Simulation summary

Formula	Symmetry	Theory	ΔHf [eV atom⁻¹]
In3Ir(BO3)4	No. 2	r²SCAN	-2.10